Calculated properties

Q: What does DFT-HSE06 give for aluminum substituting for hafnium paired with a missing oxygen atom in monoclinic HfO2 (charge +2, spin 1/2, on the O site with 3 Hf at a mean 2.08 Å, about C1 symmetry, nucleus: Hf with 7 O at 2.03 to 2.25 Å, 4.69 Å from the atom with the most spin) (remark: the isotropic part lacks core polarization)?
A: The principal ¹⁷⁷Hf hyperfine value (smallest in size) is 2.28 MHz, the principal ¹⁷⁷Hf hyperfine value (middle in size) is 2.30 MHz and the principal ¹⁷⁷Hf hyperfine value (largest in size) is 5.27 MHz.